{"formula": "AgBiCl4", "sg": "C2/c", "case": "(11-1) surface", "xc": "r2SCAN", "E_surf [J/m²]": 0.13}
{"formula": "(10-13) Y4InN3 surface", "sg": "P63/mmc", "xc": "r2SCAN+rVV10", "remark": "perhaps lowered by a distortion", "E_surf [J/m²]": 1.67}